Calculated properties

a-HfO2 with an OH site density of 6.7 sites/nm², reaction TiCl4 → TiCl3* + Cl*, 1.19 nm² cell, gas at 10 Pa; transition-state theory on ωB97M-V//r²SCAN+rVV10 (remark: r2SCAN+rVV10 missed its lab check on sticking probabilities; a lower path may exist; a proton moves first, over the path's highest saddle; includes a surface proton's move; one patch of a glass that a learned potential made; other bonds change too; the adsorbed molecule has a nearly broken bond); base-10 logarithm of the unimolecular rate constant from the adsorbed state in s⁻¹ at 250 °C 6.7
TiN(111) ending in a complete oxygen layer at the would-be nitrogen sites, with every third O atom bonded to H, reaction O-[C5H13O2Si]* + Ru(EtCp)2 → O-Ru(EtCp)* + [C5H13O2Si]EtCp (Ru(EtCp)2 = bis(ethylcyclopentadienyl)ruthenium) at a full inhibitor layer of trimethoxy(propyl)silane (bound by Si(nPr)(OMe)3 + H* → SiC5H13O2* + CH4O; 1.8 per nm²), 1.62 nm² cell, gas at 10 Pa; transition-state theory on optB88-vdW//r²SCAN+rVV10 (remark: not checked against measurements; a surface atom is drawn up, over an unknown barrier; from a constrained structure, not a true saddle; other bonds change too; with estimated vibrations); base-10 logarithm of the unimolecular rate constant from the adsorbed state in s⁻¹ at 250 °C -44.3